Task: estimate the DFT-r2SCAN result for CsRbH4P2 [Pm].
Answer: total (electronic + ionic) dielectric constant 6.5

Q: What does DFT-r2SCAN give for Cs2 F4 K1 Tl1 [Cm]?
A: The total (electronic + ionic) dielectric constant is 8.8.

Task: estimate the r2SCAN+D4 result for Na2LaTlI6 [R3].
Answer: total (electronic + ionic) dielectric constant 8.4

Q: What does DFT-PBEsol give for Mg4ZnS5 [R3m] (on the lattice of Mg4ZnSe5)?
A: The total (electronic + ionic) dielectric constant is 9.2.